According to r²SCAN+rVV10, a lone HF molecule on free-standing monolayer h-BN with a 13-atom three-ring hole centred on one B, each of its 9 rim atoms carrying one H (remark: r2SCAN+rVV10 missed its lab check on the few such cases measured; only a gas that has settled in a well meets a barrier) has a permeation TS energy (gas-phase reference) of -0.18 eV.

According to CCSD(T)//ωB97X-D3(BJ), Cl⁺ fragment ion production via e⁻ + GeCl4(NH3) → GeCl3(NH3) + Cl⁺ + 2e⁻ in the gas phase (remark: not checked against measurements) has a thermochemical threshold at 0 K of 16.35 eV.

According to PBEsol, interstitial Pt in α-quartz GeO2 [P3121] (in the lowest form on its migration path) (remark: a rival form or path lies close; not checked against measurements) has a defect relaxation volume in charge state +2 at E_F = E_VBM of 7.5 Å^3 and a trace of the relaxation volume tensor for q = +2, E_F at the CBM of 17.4 Å^3.

At the PBE0-D3(BJ)//ωB97X-V level, gaseous Ni(NH2NH)(dmap) (dmap: 1-dimethylamino-2-propoxide) shows a spin-splitting energy E(S = 1) − E(S = 0) of 13.1 kJ/mol.